Crystal, Symmetry, Functional, Remark, Result, measured
orthorhombic NbRuO4, "Cmmm, orthorhombic", r2SCAN+rVV10, -, largest atomic moment 0.57 μB; magnetisation 0.00 T; size of the spin polarisation at Fermi level 0.00 %; lead of parallel spins over the best other order -10 meV per magnetic atom, -
tetragonal FeCaC, "P4/nmm, tetragonal", r2SCAN+rVV10, -, largest atomic moment 1.10 μB; magnetisation 0.00 T; size of the spin polarisation at Fermi level 0.00 %; lead of parallel spins over the best other order -18 meV per magnetic atom, -
monoclinic Ni8La15O32, "Cm, monoclinic", r2SCAN, the magnetic order is undecided, largest atomic moment 1.48 μB; magnetisation 0.14 T; size of the spin polarisation at Fermi level 100 %; lead of parallel spins over the best other order -8 meV per magnetic atom, -
cubic Co7Fe, "Fm-3m, cubic", r2SCAN, -, largest atomic moment 2.93 μB; magnetisation 2.06 T; size of the spin polarisation at Fermi level 59 %; lead of parallel spins over the best other order 161 meV per magnetic atom, -
trigonal IrAl2O6, "P321, trigonal", r2SCAN, -, largest atomic moment 1.06 μB; magnetisation 0.00 T; lead of parallel spins over the best other order -82 meV per magnetic atom, -
trigonal Al16Ti16Hf15Ca, "P-3m1, trigonal", r2SCAN, the magnetic order is undecided, largest atomic moment 0.53 μB; magnetisation 0.00 T; size of the spin polarisation at Fermi level 0.00 %; lead of parallel spins over the best other order -4 meV per magnetic atom, -
triclinic W8Sc7CoSr16O48, "P1, triclinic", r2SCAN+U, -, largest atomic moment 2.58 μB; magnetisation 0.02 T, -
CeAsS, Pnma, r2SCAN+rVV10, the magnetic order is undecided, largest atomic moment 0.91 μB; magnetisation 0.16 T; size of the spin polarisation at Fermi level 81 %, -
orthorhombic Fe3B, Pnma, r2SCAN, -, largest atomic moment 2.67 μB; magnetisation 2.10 T; size of the spin polarisation at Fermi level 22 %; lead of parallel spins over the best other order 220 meV per magnetic atom, Fe3B (phase not stated): saturation magnetisation 1.558 T (293 K)
triclinic MoNb17Ti6O36, "P1, triclinic", r2SCAN, the magnetic order is undecided, largest atomic moment 0.43 μB; magnetisation 0.01 T; lead of parallel spins over the best other order 0.0 meV per magnetic atom, -
monoclinic VHfO4, "C2/m, monoclinic", r2SCAN+U, the magnetic order is undecided, largest atomic moment 0.74 μB; magnetisation 0.15 T; lead of parallel spins over the best other order 0.0 meV per magnetic atom, -
LiPd7, Fm-3m, r2SCAN, the magnetic order is undecided, largest atomic moment 0.26 μB; magnetisation 0.16 T; size of the spin polarisation at Fermi level 22 %; lead of parallel spins over the best other order 3 meV per magnetic atom, -